First-principles data

Calculations on CaCuIn2 [Cmcm] with PBE yield a magnetic moment of 0.00 Bohr magnetons per atom.
Calculations on Cr3V2O10 [P21] with r2SCAN+U yield a maximum local magnetic moment of 2.23 μ_B, a μ_0M_s of 0.63 T and an energy advantage of parallel spin alignment over the best alternative arrangement of 3 meV per magnetic atom.
Calculations on orthorhombic erbium orthochromite with PBE (remark: 4f moments left out) yield a maximum local magnetic moment of 2.25 μ_B, a μ_0M_s of 0.00 T and an energy advantage of parallel spin alignment over the best alternative arrangement of -38 meV per magnetic atom. Experimentally, it has an ordered moment of 5.2 μB (for Er, 4.2 K).
Calculations on Hf2OF6 [I4/mmm] with PBE yield a volume of 15.6 Å³ per atom.